First-principles data

According to MACE-MPA-0 (machine-learned potential), cubic Ti4Nb4Mo4CoCu3 in P-43m has an aggregate shear-wave velocity V_S of 2.589 km s⁻¹ and a θ_D^el of 348.7 K.
At the r²SCAN level, monoclinic intermetallic HfLiAu3Hg in Cm shows an aggregate shear-wave velocity V_S of 1.289 km s⁻¹ and a θ_D^el of 164.0 K.
At the MACE-MPA-0 (machine-learned potential) level, triclinic HfNbTaTiC4 in P-1 shows an aggregate shear-wave velocity V_S of 4.558 km s⁻¹ and a θ_D^el of 668.9 K.
At the EAM (force field) level, orthorhombic intermetallic Mo2Pd10CuAg3 in Amm2 shows an aggregate shear-wave velocity V_S of 1.787 km s⁻¹ and a θ_D^el of 241.4 K.
According to SevenNet-l3i5 (machine-learned potential), monoclinic AlGaGe2O7 in Cc has an aggregate shear-wave velocity V_S of 3.507 km s⁻¹ and a θ_D^el of 504.3 K.
At the EAM (force field) level, TaTiNi10 in C2/m shows an aggregate shear-wave velocity V_S of 2.836 km s⁻¹ and a θ_D^el of 416.5 K.
According to PET-OMAD-S (machine-learned potential), In8TeSeS2 in Cm has an aggregate shear-wave velocity V_S of 1.579 km s⁻¹ and a θ_D^el of 177.9 K.
According to PET-OMat-S (machine-learned potential), CoMg7Zn in P-6 has an aggregate shear-wave velocity V_S of 2.841 km s⁻¹ and a θ_D^el of 349.0 K.
At the PET-OMAD-S (machine-learned potential) level, orthorhombic intermetallic ZrNb2Pt in Ama2 shows an aggregate shear-wave velocity V_S of 2.544 km s⁻¹ and a θ_D^el of 325.5 K.
According to PET-OMat-S (machine-learned potential), orthorhombic Nb8InHgAl2C4 in Imm2 has an aggregate shear-wave velocity V_S of 3.446 km s⁻¹ and a θ_D^el of 457.3 K.
At the MACE-MPA-0 (machine-learned potential) level, tetragonal intermetallic Mg3CdSc6Ag2 in I4mm shows an aggregate shear-wave velocity V_S of 2.672 km s⁻¹ and a θ_D^el of 316.3 K.
According to PET-MAD-S 1.6+D3(BJ) (machine-learned potential), monoclinic Li2Ga2Se3S in C2 has an aggregate shear-wave velocity V_S of 2.279 km s⁻¹ and a θ_D^el of 270.1 K.
At the PET-OMat-S+D3(BJ) (machine-learned potential) level, monoclinic MgHgZn2Te3Se in Cm shows an aggregate shear-wave velocity V_S of 1.729 km s⁻¹ and a θ_D^el of 187.0 K.
At the PET-OMat-S (machine-learned potential) level, monoclinic Sr4Ca2SnGeTe8 in C2/m shows an aggregate shear-wave velocity V_S of 2.117 km s⁻¹ and a θ_D^el of 214.0 K.
According to MACE-MPA-0 (machine-learned potential), monoclinic intermetallic MnAg2Au6Cu2 in C2/m has an aggregate shear-wave velocity V_S of 1.392 km s⁻¹ and a θ_D^el of 183.0 K.
At the EAM (force field) level, Co2Ni4CuPt3 in C2 shows an aggregate shear-wave velocity V_S of 2.046 km s⁻¹ and a θ_D^el of 300.9 K.
According to PET-OMat-S (machine-learned potential), La3Y3PSb5 in P1 has an aggregate shear-wave velocity V_S of 2.261 km s⁻¹ and a θ_D^el of 238.3 K.
According to MACE-MPA-0 (machine-learned potential), monoclinic Cd2ZnSeSTe in Cm has an aggregate shear-wave velocity V_S of 1.698 km s⁻¹ and a θ_D^el of 185.2 K.
According to SevenNet-0 (machine-learned potential), Hf6ZrTiN2 in Fm-3m has an aggregate shear-wave velocity V_S of 2.015 km s⁻¹ and a θ_D^el of 256.1 K.
At the MACE-MPA-0 (machine-learned potential) level, cubic lanthanum aluminum chromium oxide La6AlCrO2 in Fm-3m shows an aggregate shear-wave velocity V_S of 2.186 km s⁻¹ and a θ_D^el of 245.4 K.
At the PET-OMat-S (machine-learned potential) level, monoclinic ZnCdIn2Ga2Se4Te4 in C2 shows an aggregate shear-wave velocity V_S of 1.742 km s⁻¹ and a θ_D^el of 182.7 K.
At the PBEsol level, CaLa2Zn in Immm shows an aggregate shear-wave velocity V_S of 1.880 km s⁻¹ and a θ_D^el of 200.7 K.
According to EAM (force field), tetragonal intermetallic WPt3CuAg in I4/mmm has an aggregate shear-wave velocity V_S of 1.747 km s⁻¹ and a θ_D^el of 238.2 K.
At the SevenNet-l3i5+D3(BJ) (machine-learned potential) level, orthorhombic Ca4BiAsO in Cmcm shows an aggregate shear-wave velocity V_S of 2.021 km s⁻¹ and a θ_D^el of 233.3 K.
At the PBEsol level, Co6PdNi in P3m1 shows an aggregate shear-wave velocity V_S of 3.251 km s⁻¹ and a θ_D^el of 486.0 K.
According to HISS, monoclinic GaAl3AsP2Bi in Cm has an aggregate shear-wave velocity V_S of 3.223 km s⁻¹ and a θ_D^el of 373.3 K.
According to PET-OMAD-S (machine-learned potential), monoclinic Sr2Pd3AuSnGe3 in Cm has an aggregate shear-wave velocity V_S of 1.753 km s⁻¹ and a θ_D^el of 214.7 K.
According to PET-MAD-S 1.6+D3(BJ) (machine-learned potential), Hg6ZnCdTe8 in P1 has an aggregate shear-wave velocity V_S of 1.302 km s⁻¹ and a θ_D^el of 135.0 K.
According to SevenNet-0 (machine-learned potential), triclinic Sr2Ga2TaNbO10 in P-1 has an aggregate shear-wave velocity V_S of 3.004 km s⁻¹ and a θ_D^el of 412.6 K.
At the MACE-MPA-0 (machine-learned potential) level, rhombohedral Zr5Se7O in R3m shows an aggregate shear-wave velocity V_S of 2.416 km s⁻¹ and a θ_D^el of 278.7 K.
According to PBEsol, monoclinic Zn3SeTe2 in Cc has an aggregate shear-wave velocity V_S of 2.124 km s⁻¹ and a θ_D^el of 238.6 K.
At the PET-OMat-S (machine-learned potential) level, triclinic Ta2Nb2AsP7 in P1 shows an aggregate shear-wave velocity V_S of 3.408 km s⁻¹ and a θ_D^el of 442.4 K.